DFT results

Task: estimate the DFT (r2SCAN) result for Mg6Ga3Sn [P2_1/c].
Answer: gallium 4s density of states at the Fermi energy per eV per gallium atom 0.056, gallium 4p density of states at the Fermi energy per eV per gallium atom 0.38, tin 5s density of states at the Fermi energy per eV per tin atom 0.064 and tin 5p density of states at the Fermi energy per eV per tin atom 0.24

Task: estimate the r2SCAN + spin-orbit coupling result for antipolar orthorhombic zirconium(IV) oxide.
Answer: spin splitting of the valence band 0.00 meV, k-linear spin-splitting coefficient of the valence band 0.00 eV Å, conduction-band spin splitting 0.00 meV and CB spin-splitting coefficient α 0.00 eV Å

Task: estimate the DFT (r2SCAN) result for Fe3Pt [I4/mmm].
Answer: Fe–Fe nearest-neighbor distance 2.56 Å and closest Fe–Pt contact distance 2.56 Å

Q: What does DFT (r2SCAN) give for Ba2Ni2Ag [Immm]?
A: The Ni–Ni nearest-neighbor distance is 2.43 Å, the closest Ni–Ag contact distance is 2.65 Å and the closest Ba–Ni contact distance is 3.15 Å.

Task: estimate the DFT (r2SCAN) result for BaNiSi2 [Pmmn].
Answer: rigidity modulus 30.8 GPa, Young modulus 80.6 GPa, lateral contraction ratio ν 0.31, density ρ 5.06 g/cc, hydrostatic bulk modulus 69.2 GPa and A^U 6.6

Q: What does hybrid DFT (HSE06) give for Sr2GeAs2 [P2_1/c]?
A: The computed minimum direct energy gap is 1.29 eV and the computed band gap with SOC is 0.94 eV.

Q: What does DFT (r2SCAN) give for Ba2Pt4GeAs3 [P-4m2]?
A: The plasma frequency is 4.02 eV, the Fermi-surface rms average of vF is 4.77 ×10⁵ m/s, the ρλ is 15.9 ×10⁻¹⁶ Ω m², the smallest intraband plasma frequency is 2.26 eV, the maximum plasma frequency is 4.66 eV and the ρ × λ (best axis) is 12.0 ×10⁻¹⁶ Ω m².

Q: What does hybrid DFT (HSE06) give for NaEu(C2O4)(SO3)·3H2O [P-1]?
A: The computed minimum direct energy gap is 2.22 eV.

Task: estimate the DFT (r2SCAN) result for Ti6Sb2N [P-3m1].
Answer: interband contribution to ε2 at 0.5 eV 78, interband contribution to ε2 at 0.75 eV 48, interband contribution to ε2 at 1 eV 33, interband contribution to ε2 at 1.25 eV 33, interband contribution to ε2 at 1.5 eV 27 and interband contribution to ε2 at 2 eV 18

Task: estimate the r2SCAN+U result for m = 4 monophosphate tungsten bronze W2O4(PO4).
Answer: CIE L* 46, CIELAB a* (+ red, − green) -12, b* coordinate in CIELAB colour space 22 and CIELAB chroma 25

Task: estimate the r2SCAN+rVV10 result for Cu2C3N3H5I2 [P-1].
Answer: closest C–H contact distance 1.08 Å, N–N nearest-neighbor distance 1.32 Å, closest Cu–N contact distance 2.00 Å and closest Cu–I contact distance 2.59 Å

Q: What does DFT (r2SCAN) give for samarium monoaluminate perovskite?
A: The effective electron mass in the a direction is 0.58 m0, the me* along b is 0.97 m0 and the me* along c is 1.2 m0.

Task: estimate the r2SCAN+rVV10 result for CeAuBi2 [P4/nmm].
Answer: DOS at the Fermi level (SOC included) 0.42 per eV per atom

Task: estimate the DFT (r2SCAN) result for Sr3Mg4Ga4 [Immm].
Answer: wavelength of the reflectance dip 540 nm and R_min at the reflectivity dip 43 %

Q: What does r2SCAN+U+rVV10 give for Fe2InBr6Cl2 [P1]?
A: The ΔHf is -0.80 eV per atom.

Task: estimate the r2SCAN+U result for Zn3Mn9O16 [P-4m2].
Answer: electron DOS mass mde 1.7 m0, Nc at 300 K 5.4e+19 cm⁻³, spacing of the two lowest conduction bands in the spin channel of the CBM 0.03 eV, energy distance to the bottom of the conduction band of opposite spin 0.00 eV, mh* 3.5 m0 and valence-band density-of-states effective mass 4.1 m0

Task: estimate the r2SCAN+rVV10 result for RbCrP2Se4S3 [C2].
Answer: magnetization M 0.00 μB per atom

Q: What does r2SCAN shifted to the HSE06 gap give for Ba2Mg12Si7 [P-3]?
A: The refractive index perpendicular to the c axis at 589 nm is 5.14 and the nc(589 nm) is 5.41.

Q: What does DFT (r2SCAN) give for ScMgNi2 [P4/mmm]?
A: The scandium 3d density of states at the Fermi energy per eV per scandium atom is 0.48 and the nickel 3d density of states at the Fermi energy per eV per nickel atom is 0.51.

Q: What does DFT (r2SCAN) give for Hf3Zr3FeAl2 [P-62m]?
A: The plasma frequency is 3.03 eV, the Fermi-surface rms average of vF is 2.69 ×10⁵ m/s, the ρλ is 17.4 ×10⁻¹⁶ Ω m², the smallest intraband plasma frequency is 1.59 eV, the maximum plasma frequency is 4.74 eV and the ρ × λ (best axis) is 8.52 ×10⁻¹⁶ Ω m².

Q: What does DFT (r2SCAN) give for Ca2Zn12Ga5 [R-3m]?
A: The ΔHf is -0.17 eV per atom.

Task: estimate the hybrid DFT (HSE06) result for HgZnS2 [Pmn2_1].
Answer: computed E_gap 1.48 eV

Q: What does r2SCAN+rVV10 give for (AsCl4)(AsF6) [P4/n]?
A: The Bader partial charge averaged over As sites is 2.62 e, the Bader partial charge averaged over Cl sites is -0.25 e and the Bader partial charge averaged over F sites is -0.70 e.

Task: estimate the r2SCAN+rVV10 result for BaYAuTe3 [P2_1/m].
Answer: energy separation ΔE to the next valence band 0.28 eV

Q: What does r2SCAN+rVV10 give for Ag3Sb2F18 [P21/c]?
A: The E_hull is 0.0 meV atom⁻¹, the cohesive energy is 3.24 eV per atom, the density ρ is 4.87 g/cc and the E_form (SOC) is -1.884 eV per atom.

Q: What does DFT (r2SCAN) give for TaPt5 [C2/m]?
A: The closest Ta–Pt contact distance is 2.73 Å and the Pt–Pt nearest-neighbor distance is 2.75 Å.

Task: estimate the hybrid DFT (HSE06) result for La2ScRhO6 [P2_1/c].
Answer: computed E_gap 3.60 eV

Q: What does r2SCAN+rVV10 give for CaY2P [R-3m]?
A: The interband contribution to ε2 at 3 eV is 5.1 and the interband contribution to ε2 at 5 eV is 5.7.

Task: estimate the r2SCAN+rVV10 result for C20H20N4O18Tb2 [P-1].
Answer: elastic stiffness constant C45 1.6 GPa, elastic stiffness constant C46 3.1 GPa and elastic stiffness constant C56 -0.5 GPa

Task: estimate the DFT (r2SCAN) result for AcMgHgH [P4/nmm].
Answer: Re(ε) at 633 nm 6.9 and imaginary part of the relative permittivity at 633 nm 18

Q: What does DFT (r2SCAN) give for Nb4W3 [R-3m]?
A: The DOS at the Fermi level (SOC included) is 0.81 per eV per atom and the E_coh with spin-orbit coupling is 6.92 eV per atom.

Q: What does hybrid DFT (HSE06) give for CsRbAu2O2 [Amm2]?
A: The computed E_gap is 2.38 eV.